Within r2SCAN ΔSCF on r2SCAN+rVV10 geometries, an F atom (in CF; bonded to C) of reacted CF2 (split into CHFO (with OH from the slab, with no bond to the surface) and F (on Mg)) on hydroxylated MgO(111) (13.1 bridging OH/nm²) (coverage = 1.09/nm2) (remark: not checked against measurements; other products may be lower) is found to have an initial-state part of the F 1s shift (relative to F bonded to C in gaseous CF2) of -3.07 eV.